Calculated properties

Q: What does DFT-HSE06 give for trigonal AuAg2In (P-3m1, trigonal) (remark: doubtful: it includes the strain energy of another functional's geometry)?
A: The energy of formation is 0.00 eV per atom.